crystal	system	method	result
H-covered Ge(111) with one adatom bound to each topmost Ge	etch step (*Ge)GeH(OH)2 + H2O(g) → *GeH + GeH(OH)3(g) (H2O breaking the last Ge-Ge back bond), supercell cross-section 1.25 nm²	r2SCAN+rVV10	change in outward dipole moment per cell from the initial surface to the transition state 0.49 e Å; transition-state Hirshfeld charge of the reacting oxygen atom -0.15 e; transition-state Hirshfeld charge of the reacting hydrogen atom 0.10 e; post-reaction outward dipole of the simulation cell minus that of the pre-reaction surface (any gas-phase product excluded) 0.03 e Å
SiO2(101) (α-cristobalite, 4.9 single silanols/nm²)	reaction Ta-O-H* + SiCl4 → Ta-O-SiCl3* + HCl (next cycle's ligand exchange; following O-H* + TaCl5 → O-TaCl4* + HCl and then O-TaCl4* + H2O → O-TaCl3(OH)* + HCl and then O-TaCl3(OH)* + H2O → O-TaCl2(OH)2* + HCl and then O-TaCl2(OH)2* + H2O → O-TaCl(OH)3* + HCl and then O-TaCl(OH)3* + H2O → O-Ta(OH)4* + HCl; the grafted Ta is bonded to one O and one OH of the surface), slab area 1.63 nm² per cell	r2SCAN+rVV10	difference in surface-normal dipole per cell, reacted surface without any gaseous product minus the step's starting surface (positive towards the vacuum) -0.18 e Å